Computed values

Ta2Mn in No. 139, (105) surface, spin-restricted
functional: DFT (r2SCAN)
workfunction: 4.29 eV

β1-Cu3Al in No. 225, (211) surface
functional: DFT (r2SCAN)
workfunction: 4.56 eV

ZrNiGe2 in P4/nmm, (103) surface
functional: DFT (r2SCAN)
workfunction: 4.44 eV

IrGa2 in Fm-3m, (111) surface
functional: DFT (r2SCAN)
workfunction: 4.45 eV

CaBi2 in Cmcm, (131) surface
functional: r2SCAN+rVV10
workfunction: 3.96 eV

Ta5NbC4 in C2/m, (11-2) surface
functional: DFT (PBEsol)
workfunction: 4.02 eV

Ti5NbIr6 in No. 71, (123) surface
functional: DFT (r2SCAN)
workfunction: 4.37 eV

Ta5Mo4Fe in No. 123, (001) surface
functional: DFT (r2SCAN)
workfunction: 4.13 eV

antiperovskite Ca3GeN, (310) surface
functional: DFT (r2SCAN)
workfunction: 2.29 eV

Ta2Si in Fddd, (112) surface
functional: DFT (r2SCAN)
workfunction: 4.15 eV

Hf4Rh5Ir in No. 65, (010) surface
functional: DFT (r2SCAN)
workfunction: 4.15 eV

Ni2Si in No. 139, (310) surface, spin-restricted
functional: DFT (r2SCAN)
workfunction: 4.85 eV
experiment: Ni2Si (Pnma): work function 4.94 eV